Computed values

## Sn2Si4C3Ge3 (space group Cm)
DFT-PBEsol results
V/N: 16.9 Å³ per atom